Calculated properties

HfTiSe3Te (Pm), neutral Hf vacancy, 24-atom cell / vdW-DF3-opt2 (remark: doubtful: the cell, or its vacuum, may be too small for this result) / density of states within about 0.4 eV of the Fermi level 0.354 states/eV per atom
CCeCr2Si2 (P4/mmm), neutral missing Cr atom (VCr), 24-site supercell / r2SCAN meta-GGA / density of states within about 0.4 eV of the Fermi level 0.919 states/eV per atom
Si4C (Imm2), neutral Si vacancy (site 5 of 5), 30-atom cell / DFT (PBEsol) / density of states within about 0.4 eV of the Fermi level 0.185 states/eV per atom
InPt6Sc (P4/mmm), Al incorporated on the In sublattice (AlIn), 1 out of 4 / MS-PBEl / density of states within about 0.4 eV of the Fermi level 0.568 states/eV per atom
Rb2VBr6 (Fm-3m), neutral Rb interstitial, 36-atom cell / DFT-LDA / density of states within about 0.4 eV of the Fermi level 0.400 states/eV per atom / spin polarisation near the Fermi level 99.37 % / net spin moment of the cell 5 μB / largest spin moment on one atom 1.268 μB
SrAl12 (I4/mmm), neutral Al vacancy (site 3 of 3), 52-atom cell / DFT (PBEsol) / density of states within about 0.4 eV of the Fermi level 0.427 states/eV per atom
CuO4Sn3, F incorporated on the O sublattice (FO) (next to 4 Sn) in a sheet, 1 out of 16 / DFT (PBEsol) / density of states within about 0.4 eV of the Fermi level 0.142 states/eV per atom
AlMn2Zn (P4/mmm) / OFR2 / density of states within about 0.4 eV of the Fermi level 0.562 states/eV per atom / spin polarisation near the Fermi level -35.82 % / largest spin moment on one atom 2.435 μB
N8Nb3TaZr4 (Amm2), C incorporated on the N sublattice (CN) (next to 3 Nb, 1 Ta and 2 Zr), 1 out of 16 / DFT (PBEsol) / density of states within about 0.4 eV of the Fermi level 0.394 states/eV per atom
AgLa3Mg2 (C2/m), Zr incorporated on the La sublattice (ZrLa) (next to 4 Ag, 6 La and 4 Mg), 1 out of 12 / HSE06 hybrid DFT / density of states within about 0.4 eV of the Fermi level 0.840 states/eV per atom
Al9NbTa2 (I4/mmm) / r2SCAN+rVV10 / density of states within about 0.4 eV of the Fermi level 0.157 states/eV per atom
Mn2ReTa4W (Pmm2) / BEEF-vdW / density of states within about 0.4 eV of the Fermi level 0.501 states/eV per atom / energy of mixing from Ta2WMn and Ta2ReMn in the Pmma structure 0.216 meV/atom
Al2CuPd (P4/mmm), neutral missing Cu atom (VCu), 32-site supercell / r2SCAN meta-GGA / density of states within about 0.4 eV of the Fermi level 0.206 states/eV per atom
CNNb2 (P3m1), W incorporated on the Nb sublattice (WNb) (site 3 of 4), 6.25% W-doped / DFT (PBEsol) / density of states within about 0.4 eV of the Fermi level 0.381 states/eV per atom
AuBa2Pd4Sn3 (P-4m2), neutral missing Au atom (VAu), 40-site supercell / DFT-LDA / density of states within about 0.4 eV of the Fermi level 0.556 states/eV per atom
CoIrPdY4 (P2/m) / r2SCAN meta-GGA / density of states within about 0.4 eV of the Fermi level 0.526 states/eV per atom / energy of mixing from Y4Ir2Pd and Y4Co2Pd in the R-3m structure 2.900 meV/atom
NbW3Se5Te3 (P1), Cl substituting for Se (site 5 of 5), 1 in 10 / r2SCAN meta-GGA / density of states within about 0.4 eV of the Fermi level 0.332 states/eV per atom
rhombohedral B2Mo, Sn incorporated on the Mo sublattice (SnMo), 1 out of 8 / r2SCAN meta-GGA / density of states within about 0.4 eV of the Fermi level 0.240 states/eV per atom
Ga6Ir2Rh (P-3m1), neutral missing Ir atom (VIr), 36-site supercell / DFT (PBEsol) / density of states within about 0.4 eV of the Fermi level 0.428 states/eV per atom
PdTi3 (Pm-3n), Pt incorporated on the Pd sublattice (PtPd), 1 out of 8 / HSEsol / density of states within about 0.4 eV of the Fermi level 0.852 states/eV per atom
La5Ru2Zn (Fmmm) / r2SCAN meta-GGA / density of states within about 0.4 eV of the Fermi level 0.925 states/eV per atom
Ir2Si (Pnma) / HSE06 hybrid DFT / density of states within about 0.4 eV of the Fermi level 0.322 states/eV per atom
ZrTiSe3Te (P3m1), Ga substituting for Ti, 1 in 4 / rVV10 / density of states within about 0.4 eV of the Fermi level 0.300 states/eV per atom
Au2CaCuIn3Y2 (Cm) / DFT (PBEsol) / density of states within about 0.4 eV of the Fermi level 0.470 states/eV per atom
Ge4NiPd3 (Pm), neutral missing Pd atom (VPd) (site 3 of 3), 32-site supercell / HSE06 hybrid DFT / density of states within about 0.4 eV of the Fermi level 0.244 states/eV per atom
VSnS3Te (P3m1) / HSE06+D3(BJ) / density of states within about 0.4 eV of the Fermi level 0.165 states/eV per atom / spin polarisation near the Fermi level 49.59 % / largest spin moment on one atom 1.701 μB
AlMn2Pd9 (P4/mmm), neutral missing Pd atom (VPd) (site 1 of 4), 48-site supercell / r2SCAN meta-GGA / density of states within about 0.4 eV of the Fermi level 0.714 states/eV per atom / spin polarisation near the Fermi level -12.79 % / net spin moment of the cell 38.53 μB / largest spin moment on one atom 4.268 μB
LiCa2RuO6 (P21/c), neutral Li-on-Ru antisite, 40-atom cell / r2SCAN meta-GGA (remark: doubtful) / density of states within about 0.4 eV of the Fermi level 0.307 states/eV per atom / spin polarisation near the Fermi level -52.42 % / net spin moment of the cell 3.001 μB
AlMgPt2 (P4/mmm), neutral missing Al atom (VAl), 32-site supercell / HSE06 hybrid DFT / density of states within about 0.4 eV of the Fermi level 0.175 states/eV per atom
MoSi2-type PdTi2, Sc incorporated on the Ti sublattice (ScTi), 1 out of 18 / r2SCAN meta-GGA / density of states within about 0.4 eV of the Fermi level 0.705 states/eV per atom
Cu2GeLa2Sn (P-6m2) / HSE06 hybrid DFT / density of states within about 0.4 eV of the Fermi level 0.283 states/eV per atom
Mo5Ta3 (R3m), neutral missing Ta atom (VTa) (next to 4 Mo and 4 Ta), 32-site supercell / SG4 / density of states within about 0.4 eV of the Fermi level 0.667 states/eV per atom